Calculated properties

Crystal, Space group, Case, Functional, Lowest ω_opt(Γ) (< 0 if imaginary) [1/cm]
orthorhombic ordered W0.75Mo0.25, Cmmm, on the lattice of W3Cr, r2SCAN meta-GGA, 110.8